DFT results

Task: estimate the ωB97X-D3(BJ) result for gaseous SeMe(SMe) (name: (methanethiolato)(methyl)selenium).
Answer: zero-point energy 2.102 eV

Task: estimate the r2SCAN result for boron interstitial migration in cubic AlAs (path: the lowest for long-range travel, charge +1) (remark: a rival form or path lies close; not checked against measurements).
Answer: lowest principal value of the saddle's elastic dipole less the ground state's orientation average (positive if it expands the crystal) -5.6 eV, middle principal value of the saddle's elastic dipole less the ground state's orientation average (positive if it expands the crystal) -4.7 eV and highest principal value of the saddle's elastic dipole less the ground state's orientation average (positive if it expands the crystal) -4.1 eV

Task: estimate the r2SCAN+rVV10 result for a single Au adatom on 1.5% biaxially tensile-strained Cu(111) (remark: this method missed its lab check on metal adatoms).
Answer: adsorption energy from the free atom (negative if bound) -3.497 eV

Q: What does LDA give for vacancy-compensated Ge-doped GaN in the layered hexagonal phase, kept flat, with 6.25% Ge and 2.08% vacancies per cation site (0 GPa, Ga44Ge3N48 quasirandom supercell, single configuration) (remark: the same calculation in HSE06 missed its lab check)?
A: The computed band gap (counting any defect levels) is 1.4 eV.